Calculated properties

| Compound | Space group | Case | Theory | Remark | Result |
|---|---|---|---|---|---|
| scandium tantalum gallium arsenide Sc₂Ta₂GaAs | F222, orthorhombic | - | PW91 | doubtful | density of states within about 0.2 eV of the Fermi level 0.392 states/eV per atom |
| body-centered cubic W | - | - | optB88-vdW | - | density of states within about 0.2 eV of the Fermi level 0.478 states/eV per atom; mean Fermi velocity 7.946 10⁵ m/s |
| LaB₅P | P4mm, tetragonal | (110) facet, 8.9 Å thick film | GGA-PBE | - | density of states within about 0.2 eV of the Fermi level 0.300 states/eV per atom |
| Ag₂NiSn intermetallic | P4/nmm, tetragonal | (100) facet, 8.3 Å thick film | r²SCAN | doubtful | density of states within about 0.2 eV of the Fermi level 0.348 states/eV per atom |
| IrCo intermetallic | R3̄m, rhombohedral | (112̄0) facet, 9.2 Å thick film | LDA | - | density of states within about 0.2 eV of the Fermi level 1.548 states/eV per atom; spin polarisation near the Fermi level -9.58 %; largest spin moment on one atom 1.510 μB |
| Mn2VSbTe5 | P3m1 | sheet, 1 layer | LDA | - | density of states within about 0.2 eV of the Fermi level 0.700 states/eV per atom; spin polarisation near the Fermi level 44.86 %; largest spin moment on one atom 4.126 μB |
| HfTi2 | - | (100) film, about 7 Å thick ({111} on the underlying cubic axes), with Nb for the outermost Ti | GGA-PBE | - | density of states within about 0.2 eV of the Fermi level 1.513 states/eV per atom |
| Hf2Nb3 | Fmmm | - | GGA-PBEsol | - | density of states within about 0.2 eV of the Fermi level 1.580 states/eV per atom |
| MgIn₂ intermetallic | C2/m, monoclinic | (010) facet, 10.8 Å thick film | LDA | - | density of states within about 0.2 eV of the Fermi level 0.423 states/eV per atom |
| δ′-Ti₂N | I4₁/amd, tetragonal | (001) facet, 8.8 Å thick film | r²SCAN | - | density of states within about 0.2 eV of the Fermi level 0.487 states/eV per atom |
| titanium iridium silicide TiIrSi₂ | Pmn2₁, orthorhombic | (100) facet, 3.9 Å thick film | r²SCAN | - | density of states within about 0.2 eV of the Fermi level 0.902 states/eV per atom |
| CoAl₃ intermetallic | R3̄m, rhombohedral | (112̄0) facet, 4.2 Å thick film | GGA-PBEsol | - | density of states within about 0.2 eV of the Fermi level 0.824 states/eV per atom; spin polarisation near the Fermi level -41.82 %; largest spin moment on one atom 1.446 μB |
| GaAl₂ intermetallic | I4/mmm, tetragonal | (001) facet, 11.7 Å thick film | revPBE | doubtful | density of states within about 0.2 eV of the Fermi level 0.397 states/eV per atom |
| Pt₂Rh intermetallic | - | (0001) film, t_film ≈ 14 Å, surface ∥ parent {111}_cubic | GGA-PBE | - | density of states within about 0.2 eV of the Fermi level 2.049 states/eV per atom |
| NiAg3 | Pm-3m | (111) surface, 4.6 Å film | GGA-PBEsol | doubtful | density of states within about 0.2 eV of the Fermi level 0.714 states/eV per atom |
| PdSn₄ intermetallic | Ccce, orthorhombic | (110) facet, 8.4 Å thick film | GGA-PBE | - | density of states within about 0.2 eV of the Fermi level 0.447 states/eV per atom |